Calculations on a molybdenum-on-silicon substitution (Mo_{Si}) in orthorhombic Cu₂HgSiS₄ (Pmn2₁, No. 31) (1 out of 4) with EV93 yield a net magnetic moment of the simulation cell (spin only) of 2.003 μB and a max. atomic spin moment ms of 1.402 μB.
Calculations on the (11-20) surface of rhombohedral CaMgAu₄In₂ (R-3m, No. 166) (film 11.9 angstroms in thickness) with HSE06 (remark: doubtful: it includes the strain energy of another functional's geometry) yield a surface formation energy of 0.73 J/m².
Calculations on monoclinic Cs₂Sr₄BiSbO₁₀ (C2/m, No. 12) with HSE12 yield a strong-absorption onset (α = 10 μm⁻¹) of 4.463 eV, an optical reflectance for 589 nm light of 9.461 %, a refractive index n (λ = 589 nm) of 1.889, an extinction coefficient at 589 nm of 0.000, a refractive index n (λ = 193 nm) of 2.182 and an extinction coefficient at 193 nm of 0.154.
With MACE-MPA-0 (machine-learned potential), we obtain for tetragonal La₄Ni₈AgAuSb₆ (I-42m, No. 121) a volume of 20.1 A^3/atom.
With LDA, we obtain for trigonal MnPd₂O₆ (P-31m, No. 162) a max. atomic spin moment ms of 2.528 μB.
Calculations on the (11-20) surface of hexagonal Sc₂GeN (P6₃/mmc, No. 194) (film 8.0 angstroms in thickness) with optPBE-vdW yield a density of states within about 0.2 eV of the Fermi energy of 0.659 states/eV per atom.
With HSE06, we obtain for a (10-11) slab of IrRh₂In₄ (thickness t ≈ 8 Å (ordered-cell indices), Pb substitution at the outermost In sites) an E_vac − EF of 4.21 eV.
With HSE06, we obtain for a (11-20) slab of RbScS₂ (thickness ≈ 10 Å, K substituted for the outermost Rb) a theoretical band gap of 2.71 eV.
Calculations on triclinic PtNi₂Te₃SeS₂ (P1, No. 1) with MACE-MPA-0 (machine-learned potential) (remark: doubtful: it includes the strain energy of another functional's geometry) yield a ΔH_mix relative to PtNi₂Te₃Se₃ (R3) and PtNi₂Te₃S₃ (R3) of 0.159 meV per atom.
Calculations on a neutral vacancy on the arsenic sublattice (V_{As}) (site 1 of 2) in trigonal Ga₃NPAs (P3m1, No. 156) (36-atom host supercell) with r2SCAN (remark: doubtful: the moment doesn't fit the electron count, so bands are partly filled on this k-mesh) yield a theoretical energy of the lowest unoccupied state relative to the highest occupied state of 0.000 eV.
With PBEsol, we obtain for the (010) surface of monoclinic CoCrP₂ (P2₁/m, No. 11) (film 7.7 angstroms in thickness) a surface formation energy of 2.28 J/m².
Calculations on tetragonal NbNi₂Si₂ (I4/mmm, No. 139) with v2-sregTM yield a density of states within about 0.4 eV of the Fermi energy of 0.568 states/eV per atom.